Computed values

| compound | case | method | remark | Bader charge of O (ground state) [e] | Bader charge of O (with the core hole, counting its charge) [e] |
|---|---|---|---|---|---|
| amorphous HfO$_2$ with 6.7 F atoms/nm² | surface O atom (bonded to 3 Hf, and to Ga of the adsorbate; 3.2 Å below the adsorbate-free surface's top heavy atom) beside intact adsorbed GaMe3, at a coverage of 0.84/nm² | r2SCAN on r2SCAN+rVV10 geometries | one small patch, and a learned potential made the glass; the surface is metastable, as it has a lower form | -1.35 | -0.83 |